{"formula": "tetragonal LaPdMnGe2 (lanthanum palladium manganese germanide)", "sg": "I-4m2", "case": "up-up-down magnetic order", "xc": "DFT (r2SCAN)", "magnetic moment per atom [μ_B/atom]": 0.27}
{"formula": "tetragonal Cs2CoF5 (cesium cobalt fluoride)", "sg": "P4/mmm", "xc": "DFT (PBEsol)", "magnetic moment per atom [μ_B/atom]": 0.00}